Computed values

Task: estimate the HISS result for an interstitial C atom close to the interface between SiO2 and 4H-SiC(11-20) (interface 1, 4.7 Å inside the a-SiO2, the +2 charge state binding to 2 O and 1 Si, the -2 state to 1 O and 2 Si) (remark: one site in one model; includes a wider rearrangement of the stack; not converged with the cell's size; its depth differs with its charge; the same calculation in HSE06 missed its lab check).
Answer: E(0/-1) − E_V in terms of the 4H-SiC valence band edge 2.71 eV